formula; case; functional; remark; E_seg, energy with the dopants at the segregated site minus that with them at the film center [eV per Sm]
isolated slab with 6 metal-atom layers built from bulk ferroelectric Pca21 ZrO2 in the (100) orientation; polar axis: c, supercell: 1×2 (51 Å²), surfaces: bare, defects per supercell: 2 Sm_Zr + 1 V_O, dopant position: second cation layer; PBEsol on r²SCAN+rVV10 geometries; "the same calculation in r2SCAN+rVV10 missed its lab check; the doped film is only metastable with the dopants in the middle; includes a rearrangement of a face with the dopants in the middle"; -0.160